Simulation summary

* MgIn$_2$SiN$_4$ (I-42m), +0.8% biaxial strain parallel to (001): DFT-HSE06 calculated smallest direct gap 2.671 eV, hole mass (harmonic mean over directions) 0.913 m_e, energy relative to the unstrained cell 0.839 meV/atom, mean in-plane stress, positive in tension 1.316 GPa